First-principles data

r2SCAN+rVV10 predicts that C8H6ClFO3 in P21 has a NN H–O separation of 0.98 Å, a NN C–H separation of 1.08 Å, a NN C–O separation of 1.22 Å, a NN C–F separation of 1.34 Å, a minimum C–C interatomic distance of 1.38 Å and a NN C–Cl separation of 1.73 Å.
r2SCAN+rVV10 gives RbNbOI4 in C2 a mean net atomic charge of Rb from Bader analysis of 0.81 e, a mean net atomic charge of Nb from Bader analysis of 2.18 e, a mean net atomic charge of O from Bader analysis of -1.03 e and a mean net atomic charge of I from Bader analysis of -0.49 e.
r2SCAN gives LaPd6Si4 in P-6m2 an occupation n_5d per La atom of 2.3, a centre of gravity of the occupied La 5d states with respect to the Fermi energy of -2.99 eV, an occupation n_4f per La atom of 0.2, a centre of gravity of the occupied La 4f states with respect to the Fermi energy of -2.57 eV, an occupation n_4d per Pd atom of 9.2 and a centre of gravity of the occupied Pd 4d states with respect to the Fermi energy of -4.04 eV.
r2SCAN predicts that ScAg6Si2 in P4/mmm has a width of the hyperbolic frequency range of 0.00 eV and an average interband ε₂ between 800 and 2500 nm of 39.